Formula & Space group & System & Method & Remark & Result \\
\hline
orthorhombic Cu$_{2}$GeSe$_{3}$ & - & +1% biaxial strain in the (010) plane & r2SCAN & - & lowest optical-branch frequency at the BZ center (negative for an imaginary mode) 54.55 1/cm \\
cubic double perovskite TaScBa$_{2}$O$_{6}$ & - & - & PBEsol & - & lowest optical-branch frequency at the BZ center (negative for an imaginary mode) 84.73 1/cm \\
CuY$_{2}$Mg & P4/mmm, No. 123 & - & HSE06 & - & lowest optical-branch frequency at the BZ center (negative for an imaginary mode) 96.64 1/cm \\
MnPd$_{2}$Hf & I4/mmm, No. 139 & - & PBEsol & doubtful: differences from other cells or methods may come from unequal k-meshes, smearings or other settings & lowest optical-branch frequency at the BZ center (negative for an imaginary mode) 137.3 1/cm \\
Co2Al2PbSi & Imma & on the lattice of Co2Al2SiGe & PBEsol & - & lowest optical-branch frequency at the BZ center (negative for an imaginary mode) 78.99 1/cm \\
La$_{2}$SrS$_{2}$F$_{4}$ & I4/mmm, No. 139 & +0.5% biaxial strain in the (001) plane & r2SCAN & - & lowest optical-branch frequency at the BZ center (negative for an imaginary mode) 72.60 1/cm \\
ordered WS$_{1.25}$Se$_{0.75}$ & Pm, No. 6 & - & rVV10 & - & lowest optical-branch frequency at the BZ center (negative for an imaginary mode) 22.79 1/cm \\
CaAl2TiO6 & R-3 & - & rigid-ion Morse (force field) & - & lowest optical-branch frequency at the BZ center (negative for an imaginary mode) 172.4 1/cm \\
TiSi & P6$_{3}$/mmc, No. 194 & - & vdW-DF-C09 & - & lowest optical-branch frequency at the BZ center (negative for an imaginary mode) 175.5 1/cm \\
PbLa2SnO6 & R3 & - & r2SCAN & - & lowest optical-branch frequency at the BZ center (negative for an imaginary mode) 85.21 1/cm; relative permittivity ε$_{r}$ (electronic contribution, averaged over directions) 4.738; directionally averaged long-wavelength refractive index 2.177; double refraction (n$_{e}$ − n$_{o}$) -0.057 \\
Zn$_{4}$HfY & P4/mmm, No. 123 & - & PBEsol & - & lowest optical-branch frequency at the BZ center (negative for an imaginary mode) 75.72 1/cm \\
pyrochlore Ti$_{2}$Lu$_{2}$O$_{7}$ & - & at 3 GPa & r2SCAN & - & lowest optical-branch frequency at the BZ center (negative for an imaginary mode) 20.05 1/cm; relative permittivity ε$_{r}$ (electronic contribution, averaged over directions) 5.472; directionally averaged long-wavelength refractive index 2.339; double refraction (n$_{e}$ − n$_{o}$) 0.000 \\
ordered Mg$_{0.5}$Hg$_{0.5}$S & R$\bar{3}$m, No. 166 & - & PBEsol & - & lowest optical-branch frequency at the BZ center (negative for an imaginary mode) 82.87 1/cm; relative permittivity ε$_{r}$ (electronic contribution, averaged over directions) 6.034; directionally averaged long-wavelength refractive index 2.457; double refraction (n$_{e}$ − n$_{o}$) 0.908 \\
CdGeBi2 & I-42d & - & PET-MAD-S 1.6 (machine-learned potential) & - & lowest optical-branch frequency at the BZ center (negative for an imaginary mode) 23.75 1/cm \\
Ga$_{2}$Au$_{2}$Te$_{3}$Se & C2, No. 5 & - & PBEsol & - & lowest optical-branch frequency at the BZ center (negative for an imaginary mode) 14.85 1/cm \\
GaAlS2 & Pnma & - & PET-OMat-S (machine-learned potential) & - & lowest optical-branch frequency at the BZ center (negative for an imaginary mode) 35.52 1/cm; κ$_{l}$,avg (300 K) 1.758 W/(m K); mean phonon thermal conductivity κ$_{ph}$ at 300 K, excluding phonon-isotope scattering 1.768 W/(m K) \\